{"compound": "Ca₂O₁₆Ti₇", "space_group": "R-3, rhombohedral", "system": "(2-1-13) surface, 5 O termination above 3 O, from the bulk band edges", "method": "r2SCAN", "VBM depth below vacuum [eV]": 7.08}
{"compound": "α-iodic acid", "system": "(101) surface, O termination above O, from the bulk band edges", "method": "HSE06", "VBM depth below vacuum [eV]": 8.19}
{"compound": "BiInO₃ (bismuth indate)", "space_group": "Pnma, orthorhombic", "system": "(100) surface, 2 O termination above BiO, from the bulk band edges", "method": "r2SCAN", "VBM depth below vacuum [eV]": 6.14}
{"compound": "CuBSeS", "space_group": "I212121", "system": "(011) surface, ending in S over B, from the bulk band edges", "method": "HSE06", "VBM depth below vacuum [eV]": 6.05}
{"compound": "AgCd₂GaS₄", "space_group": "I-42m, tetragonal", "system": "(110) surface, S termination above 2 Cd, from the bulk band edges", "method": "r2SCAN", "VBM depth below vacuum [eV]": 6.11}
{"compound": "AgBaFTe", "space_group": "P4/nmm, tetragonal", "system": "(101) surface, Ba termination above AgF, from the bulk band edges", "method": "HSE06", "VBM depth below vacuum [eV]": 3.31}
{"compound": "Ag₂CdSSe₃Sn", "space_group": "Cm, monoclinic", "system": "(111) surface, Se termination above Sn, from the bulk band edges", "method": "HSE06", "VBM depth below vacuum [eV]": 5.87}
{"compound": "LuRu3O9", "space_group": "P21/m", "system": "(010) surface, ending in 0.5 O (out of LuO3) over 2 O, from the bulk band edges", "method": "r2SCAN", "VBM depth below vacuum [eV]": 6.18}
{"compound": "Se₅SnSr₄", "space_group": "I4, tetragonal", "system": "(110) surface, half a plane of SnSe termination above SrSe, from the bulk band edges", "method": "r2SCAN+rVV10", "VBM depth below vacuum [eV]": 4.77}
{"compound": "CuGaSeTe", "space_group": "Cc, monoclinic", "system": "(110) surface, Te termination above Ga, from the bulk band edges", "method": "HSE06", "VBM depth below vacuum [eV]": 5.30}
{"compound": "La2ZnSnO6", "space_group": "R-3", "system": "(10-14) surface, ending in 2 O over La2ZnSnO2, from the bulk band edges", "method": "HSE06", "VBM depth below vacuum [eV]": 6.87}
{"compound": "Ce₂N₂Se", "space_group": "P-3m1, trigonal", "system": "(10-10) surface, half a plane of Se termination above CeN, from the bulk band edges", "method": "r2SCAN", "VBM depth below vacuum [eV]": 5.35}